Calculated properties

crystal  space group  theory  result
Cs3RbCu2P2  Pm  r2SCAN+rVV10  mean Bader charge (Cs) 0.68 e; mean Bader charge (Rb) 0.73 e; mean Bader charge (Cu) -0.08 e; mean Bader charge (P) -1.30 e
Al5Pd6Ti  Immm  DFT-r2SCAN  nearest neighbours (Pd–Al) 2.65 Å; nearest neighbours (Ti–Pd) 2.66 Å
GaCdTlF6  Imma  r2SCAN shifted to the HSE06 gap  onset of direct absorption at 1 per μm 5.95 eV; calculated onset above band gap 0.26 eV; onset of direct absorption at 10 per μm 6.02 eV; direct absorption at 589 nm 0.00 per μm; efficiency of an ideal solar cell 0.5 μm thick by direct absorption 0.0 %
ZnPdF6  R-3  DFT-r2SCAN  field gradient Vzz (Zn) -0.89 ×10²¹ V/m²; field gradient's asymmetry (Zn) 0.00; quadrupole coupling size (Zn) 2.61 MHz; highest NQR line (Zn) 0.784 MHz; field gradient Vzz (F) 22.9 ×10²¹ V/m²; field gradient's asymmetry (F) 0.22
PaCuTlSe3  Cmcm  r2SCAN+rVV10  volume 26 Å³/atom
C3H10CaCl2N2O4  P-1  r2SCAN+rVV10  shear modulus 8.3 GPa; Young's modulus 22.0 GPa; Poisson ratio 0.32; density 1.73 g/cm³; hydrostatic bulk modulus 18.2 GPa; universal anisotropy index 4.4
tetragonal CoMg2H5  -  DFT-r2SCAN  mean Bader charge (Mg) 1.67 e; mean Bader charge (Co) -0.43 e; mean Bader charge (H) -0.58 e
Pt4PdW  Pmmm  DFT-r2SCAN  reflectance (450 nm) 66 %; reflectance (550 nm) 68 %; reflectance (633 nm) 68 %; reflectance (650 nm) 68 %